r2SCAN run on Ra2Mg3H10 (C2/m) finished: number of electrons in occupied 1s states per H atom = 1.7, band center ε_1s − E_VBM of occupied H states = -1.72 eV
r2SCAN+rVV10 run on cesium selenide Cs2Se5 (No. 19) finished: number of electrons in occupied 5p states per Cs atom = 6.0, band center ε_5p − E_VBM of occupied Cs states = -8.11 eV, number of electrons in occupied 4p states per Se atom = 4.4, band center ε_4p − E_VBM of occupied Se states = -2.55 eV
r2SCAN run on Hf3ZrN2 (P-3m1) finished: number of electrons in occupied 5d states per Hf atom = 2.7, mean energy of the filled hafnium 5d states measured from the Fermi level = -2.22 eV, number of electrons in occupied 4d states per Zr atom = 2.8, mean energy of the filled zirconium 4d states measured from the Fermi level = -2.04 eV, number of electrons in occupied 2p states per N atom = 4.1, mean energy of the filled nitrogen 2p states measured from the Fermi level = -5.18 eV
r2SCAN run on Mg3PN (P21/m) finished: number of electrons in occupied 3p states per P atom = 5.1, band center ε_3p − E_VBM of occupied P states = -1.75 eV, number of electrons in occupied 2p states per N atom = 5.1, band center ε_2p − E_VBM of occupied N states = -1.57 eV
r2SCAN run on intermetallic La3Mg5Ag2 (No. 127) finished: number of electrons in occupied 5d states per La atom = 2.7, mean energy of the filled lanthanum 5d states measured from the Fermi level = -1.14 eV, number of electrons in occupied 4f states per La atom = 0.1, mean energy of the filled lanthanum 4f states measured from the Fermi level = -0.77 eV, number of electrons in occupied 4d states per Ag atom = 9.8, mean energy of the filled silver 4d states measured from the Fermi level = -5.16 eV
r2SCAN run on intermetallic YPd9Sn2 (No. 123) finished: number of electrons in occupied 4d states per Y atom = 2.0, mean energy of the filled yttrium 4d states measured from the Fermi level = -2.79 eV, number of electrons in occupied 4d states per Pd atom = 9.4, mean energy of the filled palladium 4d states measured from the Fermi level = -2.76 eV, number of electrons in occupied 5s states per Sn atom = 1.4, mean energy of the filled tin 5s states measured from the Fermi level = -7.62 eV
r2SCAN run on Fe2 La1 P1 Si1 (No. 107) finished: number of electrons in occupied 5d states per La atom = 2.3, mean energy of the filled lanthanum 5d states measured from the Fermi level = -3.05 eV, number of electrons in occupied 4f states per La atom = 0.2, mean energy of the filled lanthanum 4f states measured from the Fermi level = -2.11 eV, number of electrons in occupied 3d states per Fe atom = 6.8, mean energy of the filled iron 3d states measured from the Fermi level = -2.52 eV
r2SCAN run on lithium vanadium arsenide Li7VAs4 (No. 15) finished: number of electrons in occupied 3d states per V atom = 3.8, band center ε_3d − E_VBM of occupied V states = -1.71 eV, number of electrons in occupied 4s states per As atom = 1.7, band center ε_4s − E_VBM of occupied As states = -9.76 eV, number of electrons in occupied 4p states per As atom = 4.5, band center ε_4p − E_VBM of occupied As states = -1.61 eV